Simulation summary

Compound	Space group	System	Method	Phonon thermal conductivity along the c axis at 300 K from r2SCAN Boltzmann transport calculations [W/m-K]
BaCaYInTe<sub>4</sub>	P2/m, #10	temperature: 300	DFT-r2SCAN	0.80